r²SCAN gives Ba2RhPtIn4 (Amm2) a bulk modulus K of 48 GPa.

r2SCAN+rVV10 gives RhGe2Te2Se2 (C2/m) a Rh-site Vzz of 3.92 ×10²¹ V/m², a rhodium electric field gradient (EFG) asymmetry parameter of 0.08, a Ge-site Vzz of -11.0 ×10²¹ V/m², a germanium electric field gradient (EFG) asymmetry parameter of 0.12, a modulus of the germanium nuclear quadrupole coupling e²Qq/h of 52.3 MHz and a highest Ge NQR frequency of 8.71 MHz.

r²SCAN gives Sc4Pd3Au2 (C2/m) a ρλ figure of merit along the worst transport axis of 17.9 ×10⁻¹⁶ Ω m².

r²SCAN gives Sc4AuGaO (Cmcm) a ρλ figure of merit along the worst transport axis of 82.8 ×10⁻¹⁶ Ω m².

r²SCAN predicts that orthoferrite SmFeO3 (Pnma) has a TN (without 4f moments) of 626 K, a mean-field transition temperature TMF without 4f moments of 851 K, a Curie-Weiss temperature ΘCW (4f moments not included) of -790 K, a magnon energy bandwidth of 98 meV and a highest magnon speed of 34 km s⁻¹.

r²SCAN predicts that ZrTi3Nb3 (P21/m) has a mean Bader charge on zirconium atoms of 0.74 e, a mean Bader charge on titanium atoms of 0.68 e and a mean Bader charge on niobium atoms of -0.93 e.

r²SCAN predicts that V12Zn3Ga (Pmmm) has a total magnetic moment per atom of 0.0 Bohr magnetons per atom.

r2SCAN+rVV10 gives Li3PaPu2Te6 (C2/m) an average Bader volume per Li atom of 4.4 Å3, an average Bader volume per Pa atom of 23.4 Å3, an average Bader volume per Pu atom of 23.6 Å3 and an average Bader volume per Te atom of 45.6 Å3.